Crystal  Symmetry  System  Theory  Remark  Result
neutral Si atom interacting with a neutral Sb atom in vacuum  -  zero of energy at infinitely separated atoms, lowest electronic state obtained  scalar-relativistic PBE0  not checked against measurements  interatomic potential energy U(r) at r = 0.7 Å 483.4 eV; interatomic potential energy U(r) at r = 0.8 Å 293.7 eV; interatomic potential energy U(r) at r = 0.9 Å 181.9 eV; interatomic potential energy U(r) at r = 1 Å 116.4 eV; interatomic potential energy U(r) at r = 1.1 Å 76.61 eV; interatomic potential energy U(r) at r = 1.2 Å 51.27 eV
amorphous InGaZnO4 of low density (5.53 g/cm³)  -  O atom (of a hydroxyl; neighbours Ga at 1.88 Å (which has 4 O), In at 2.18 Å (5 O); H at 0.988 Å; 0.99 Å from the defect) at interstitial H (charge +1; as a hydroxyl; nearest metals Ga at 2.3 Å, In at 2.8 Å, In at 2.9 Å, In at 3.2 Å and In at 3.3 Å), 1 eV broadening, energy scale calibrated to ZnO's measured peak  r2SCAN with half a core hole  not checked against measurements; a learned potential made the glass  O K-edge absorption cross section at the 1st of 3 peaks 0.76 Mb; maximum cross-section σ_max of O K-edge absorption peak 2 of 3 1.24 Mb; peak absorption cross section σ_peak at the oxygen K edge (3rd peak out of 3) 1.21 Mb
zincite (zinc oxide)  -  Sn on the Zn site complexed with interstitial H (Sn_Zn–H_i), charge +1, Cs symmetry, local vibrational mode: the 2nd highest of 4, a bend or wag of H across its bond to O  r2SCAN meta-GGA  -  change in harmonic wavenumber upon deuteration at the defect's H site -235.4 1/cm; H/D wavenumber ratio in the harmonic approximation on deuteration of the defect 1.350; change in harmonic vibrational frequency on ¹⁸O labelling of one ¹⁶O lying 0.97 Å from the H of the defect -2.3 1/cm
zinc-blende gallium phosphide  -  In on the Ga site (InGa), using elemental reference phases for the atomic chemical potentials  HSE06 hybrid DFT  not checked against measurements  defect formation energy E^f for a mid-gap Fermi level 0.63 eV; favored charge state for the Fermi level at the gap center 0.00 e; E_f(q = 0, E_F = E_VBM) 0.63 eV
rhombohedral LaAlO3  R-3c  vacancy of O next to a vacancy of O, in its lowest form at each charge  r2SCAN meta-GGA  a doubtful electronic state; its two charges lie on unlike sites or axes; not checked against measurements  (2+/1+) charge transition level above the VBM 2.94 eV
wurtzite gallium nitride  -  interstitial Pd (Pd_i), growth conditions chosen to minimise the dopant's formation energy, Pd chemical potential -1.05 eV referenced to the element  r2SCAN with HSE06 band edges  a lower state may be missing; the defect may not keep this charge in a larger cell; an unsure finite-size correction; not checked against measurements  E_f(q = +4, E_F = E_VBM) 5.54 eV
2H-MoSe2 (P63/mmc) with a substitutional As_Se density of 6.7×10²⁰ cm⁻³ (2.08% of the Se sublattice)  -  layered bulk, periodic dopants (q = 0), undoped r2SCAN+rVV10 cell, w/o SOC  LAK on r2SCAN+rVV10 geometries  the same calculation in HSE06 missed its lab check  optical effective mass along c of the undoped host in the rigid-band approximation at the same hole concentration 1.26 m₀; optical mass m*_opt normal to c (undoped host, rigid bands, same hole concentration) 0.896 m₀
surface reaction SiHN(C(CH3)(NCH3))(CH3)(ads) → Me-amd(ads) + SiH(ads) on Ru(0001)  -  Me-amd: N,N'-dimethylacetamidinate  harmonic transition-state theory on r2SCAN+rVV10//rev-vdW-DF2  the same calculation in rev-vdW-DF2 missed its lab check on barriers  log10 of the forward rate coefficient in s⁻¹ at 200 °C 10.1; log10 of the forward rate coefficient in s⁻¹ at 300 °C 10.8; log10 of the forward rate coefficient in s⁻¹ at 400 °C 11.3; log10 of the reverse rate constant in s⁻¹ at 300 °C, per site at unit coverages 7.9
amorphous SiO2 surface with 4.1 OH groups per nm²  -  band of the O-H stretch of hydrogen-bonded OH bonded to Si (the higher in wavenumber of 2 such; one mode per cell) at the reacting site before the step O-H* + SiMe2(NMe2)2 → O-SiMe(NMe2)2* + CH4, cell area 1.5 nm²  DFT (PBEsol)  not checked against measurements; one small patch, and a learned potential made the glass; rough, from few k-points  sum of the two in-plane components of the infrared intensity per cell 650 km/mol
hydroxylated α-Al2O3(0001), with 15.3 bridging OH per nm²  -  band of the bend of OH bonded to two Al (the 4th highest in wavenumber of 4 such; one mode per cell) at the reacting site after the step O-H* + MoOCl4 → O-MoOCl3* + HCl, 1.4 nm² cell  DFT (PBEsol)  not checked against measurements; the product may have lower forms; less sure, as it couples to atoms that were held; rough, from few k-points  sum of the two in-plane components of the infrared intensity per cell 150 km/mol
AgTaO3 in the hexagonal 4H structure  -  under stress-free conditions  DFT-LDA  not checked against measurements; the 4H hexagonal cell's phonons weren't tested  energy above the perovskite phase 425.8 meV per formula unit
isolated slab with 5 metal-atom layers built from bulk P42/nmc HfO2 in the (101) orientation  -  hkl in the 3.6 × 3.6 × 5.2 Å cell setting, 4 HF/45 Å² adsorbed on each face  one-shot HSE06 on r2SCAN+rVV10 orbitals and geometries  not checked against measurements; it may have no barrier to the lower form; only metastable  surface energy per unit area (mean of both faces, relative to the crystal and free HF at 0 K) -0.91 J/m²; energy with respect to the bulk monoclinic (P21/c) phase and isolated HF at 0 K -99.4 meV per cation; mean HF uptake energy per molecule, relative to the adsorbate-free film (negative if downhill) -1.476 eV
the reaction Co(C2H4)Cl* → CoCl* + C2H4* on Al/Co-terminated CoAl(110)  -  -  rev-vdW-DF2  this method puts whole depositions too far uphill; the program warned about an electronic state  reaction energy relative to isolated adsorbed species, without coadsorbate interactions -0.34 eV
substitutional F on the O site in amorphous In-Ga-O (In:Ga = 2:1)  -  O site, pre-defect bonds 1.87/1.92 Å to Ga and 2.24 Å to In, E_F = E_C, vs. ½F2 and ½O2  r2SCAN meta-GGA  a learned potential made the glass; not checked against measurements; one site in one model; may include the glass's own relaxation; in a larger cell the conduction band may take its electrons; includes a lasting rearrangement of the glass  energy required to form the defect in charge state -1 0.22 eV
CoH(PF3)3* dissociation into CoH(PF3)2* and PF3* on the Co/Si-terminated CoSi(100) surface  -  -  harmonic transition-state theory on rev-vdW-DF2  this method missed its lab check on barriers  log10 of the forward rate coefficient in s⁻¹ at 200 °C 9.1; log10 of the forward rate coefficient in s⁻¹ at 300 °C 9.7; log10 of the forward rate coefficient in s⁻¹ at 400 °C 10.1; log10 of the reverse rate constant in s⁻¹ at 300 °C, per site at unit coverages -2.1
the gas-phase dissociative ionization e⁻ + MoCl3(NEt2) → MoCl3⁺ + NEt2 + 2 e⁻  -  -  r2SCAN-D4//ωB97X-D3(BJ)  not checked against measurements  thermochemical threshold at 0 K 11.66 eV